Simulation summary

formula  symmetry  system  method  result
ZrTiN2O  C2/m  -  DFT-PBEsol  lowest optical phonon at the zone centre (negative if imaginary) 149.1 cm⁻¹
InB4P3As2  #160  at 1.5 GPa  DFT (r2SCAN)  lowest optical phonon at the zone centre (negative if imaginary) 28.64 cm⁻¹
CuIn3N2S2  #115  -  SevenNet-l3i5 (machine-learned potential)  lowest optical phonon at the zone centre (negative if imaginary) 64.78 cm⁻¹
InAl2N3  #156  -2% uniaxial strain along [0001]  DFT (r2SCAN)  lowest optical phonon at the zone centre (negative if imaginary) 111.3 cm⁻¹; mean lattice thermal conductivity at 300 K 81.64 W/(m K); lattice thermal conductivity across the c axis at 300 K 101.8 W/(m K); lattice thermal conductivity along the c axis at 300 K 41.27 W/(m K); mean lattice thermal conductivity at 300 K with a single isotope of each element 82.15 W/(m K)
ZnSnCl6  #148  -  DFT (r2SCAN)  lowest optical phonon at the zone centre (negative if imaginary) 66.13 cm⁻¹
Ga4BAs5  #119  +2% uniaxial strain along [100]  DFT-PBEsol  lowest optical phonon at the zone centre (negative if imaginary) 59.50 cm⁻¹
Ta8Pd  #139  -  EAM (force field)  lowest optical phonon at the zone centre (negative if imaginary) 63.63 cm⁻¹
SrV2O6  #12  at 2 GPa  DFT (r2SCAN)  lowest optical phonon at the zone centre (negative if imaginary) 96.84 cm⁻¹; mean electronic relative permittivity 4.716; long-wavelength refractive index (mean over directions) 2.172